1. CrBiTe₂ (space group R-3m, no. 166): SevenNet-l3i5 (machine-learned potential) formation enthalpy -0.12 eV/atom
2. Ru₆CoNi₃ (space group P4mm, no. 99): DFT-r2SCAN (remark: doubtful: it includes the strain energy of another functional's geometry) formation enthalpy 0.20 eV/atom
3. Cd₂Hg₂ZnTe₅ (space group I-4m2, no. 119): MACE-MPA-0 (machine-learned potential) formation enthalpy -0.36 eV/atom
4. Mg₄PtRh (space group Cmmm, no. 65): vdW-DF3-opt2 formation enthalpy -0.51 eV/atom
5. NaCuSe (space group Cmme, no. 67): MACE-MPA-0 (machine-learned potential) (remark: doubtful: it relaxed to a cell whose proportions differ from the given one's by over 8%) formation enthalpy -0.55 eV/atom
6. Hf₆CN₂ (space group P-31m, no. 162): r2SCAN+SOC formation enthalpy -1.17 eV/atom
7. Mg₄Ag₃Ge (space group R-3m, no. 166): DFT-PBEsol formation enthalpy -0.21 eV/atom
8. Cu₂CrCl₆ (space group R3, no. 146): optPBE-vdW formation enthalpy -0.93 eV/atom